ZrSnSiO6 in Pna21 was studied in r2SCAN+rVV10, where its net magnetic moment μ equals 0.00 μB/atom.

Within r2SCAN+rVV10, Cr2SiOSe4 in C2/m, monoclinic (remark: the magnetic order is undecided) is found to have a net magnetic moment μ of 0.75 μB/atom.

Within r2SCAN+rVV10, MoNbZrS5 in Pc, monoclinic is found to have a net magnetic moment μ of 0.00 μB/atom.

Nb9VO25 in I-4 was studied in r2SCAN+rVV10, where its net magnetic moment μ equals 0.00 μB/atom.

Within r2SCAN+rVV10, CoRu2S6 in P63/mcm is found to have a net magnetic moment μ of 0.00 μB/atom.

Within r2SCAN+rVV10, NiAg4Te4 in P-43m, cubic is found to have a net magnetic moment μ of 0.00 μB/atom.

Within r2SCAN+rVV10, Hg4MgSe5 in I-4m2, tetragonal is found to have a net magnetic moment μ of 0.00 μB/atom.

Within r2SCAN+U, Hf2NiO6 in P-1, triclinic is found to have a net magnetic moment μ of 0.00 μB/atom.

CuNiCoSnS4 in P21 was studied in r2SCAN+rVV10, where its net magnetic moment μ equals 0.00 μB/atom.

AlIrMn2 in Pmn21, orthorhombic was studied in DFT-r2SCAN, where its net magnetic moment μ equals 0.07 μB/atom.

Within r2SCAN+rVV10, CuGe2Sb2 in Pm is found to have a net magnetic moment μ of 0.00 μB/atom.

Within DFT-r2SCAN, Mg4Si in P4/mmm, tetragonal is found to have a net magnetic moment μ of 0.00 μB/atom.